Simulation summary

A neutral nickel vacancy defect (next to 4 Ni and 8 Pt) in NiPt (C2/m, monoclinic) (Ni-rich environment, 32 atoms per supercell) was studied in r2SCAN+rVV10 (remark: doubtful: it includes the strain energy of another functional's geometry), where its E_f equals 1.5 eV.

A neutral lanthanum vacancy defect in La4Rh3 (I-43d, cubic) (La-rich environment, 28 atoms per supercell) was studied in PET-OMAD-S (machine-learned potential), where its E_f equals 2.4 eV.

A neutral Sb vacancy in Ca2MgSbBi (Cmc21) (30-atom cell, from the pure elements) was studied in TPSS (remark: doubtful: it includes the strain energy of another functional's geometry), where its E_f equals 3.5 eV.

A neutral calcium vacancy defect in CaB2S4 (Cc, monoclinic) (pure-element reservoirs, 42-atom supercell) was studied in MACE-MPA-0 (machine-learned potential), where its E_f equals 4.6 eV.

Within DFT (r2SCAN), a neutral sulfur vacancy defect (site 3 of 7) in W3VS7Se (Pm, monoclinic) (pure-element reservoirs, 24-atom supercell) (remark: doubtful: it includes the strain energy of another functional's geometry) is found to have an E_f of 3.0 eV.

A neutral N interstitial in Y3PdAuAgIn3 (P3) (27-atom cell, from the pure elements) was studied in hybrid DFT (HSE06) (remark: doubtful: it includes the strain energy of another functional's geometry), where its E_f equals 0.1 eV.

Within DFT (r2SCAN), a neutral As-on-S antisite (next to 2 As and 1 In) in a sheet of InAsS3 (20-atom cell, from the pure elements) is found to have an E_f of 1.2 eV.

A neutral platinum vacancy defect (5-fold site) in La2Pt3InSi4 (P-4m2, tetragonal) (pure-element reservoirs, 30-atom supercell) was studied in DFT (r2SCAN), where its E_f equals 2.7 eV.

A neutral cadmium vacancy defect (site 1 of 5) in Cd5ZnS3Se3 (Pm, monoclinic) (pure-element reservoirs, 24-atom supercell) was studied in r2SCAN+D3(BJ)-ATM, where its E_f equals 4.1 eV.

A neutral indium self-interstitial in Cr4InGeC2 (P-6m2, hexagonal) (pure-element reservoirs, 32-atom supercell) was studied in MACE-MPA-0 (machine-learned potential), where its E_f equals 5.6 eV.

Within PET-OMAD-S (machine-learned potential), a neutral rhodium vacancy defect in RuRhGa2 (P4/mmm, tetragonal) (pure-element reservoirs, 32-atom supercell) is found to have an E_f of 1.4 eV.

A neutral Zr vacancy in Na2MgZrSe4 (P2/m) (32-atom cell, from the pure elements) was studied in DFT (r2SCAN), where its E_f equals 8.6 eV.